AlCo2Mn, (110) thin film, t ≈ 10 Å, outermost Al atoms replaced with Sn by PBEsol => work function 4.6 eV
cubic NaO3Cl, (110) facet, 9.3 Å thin film by HSE06 => electron affinity 1.0 eV
monoclinic HgAg2SiSe3Te in No. 8, (010) facet, 4.2 Å thin film by PBEsol => surface energy 0.3 J/m2
IrTiHf2O8, (010) thin film, thickness ≈ 10 Å, indexed as {110} in the underlying tetragonal cell, Se substituted for the outermost O by PBEsol => calculated band gap 0.0 eV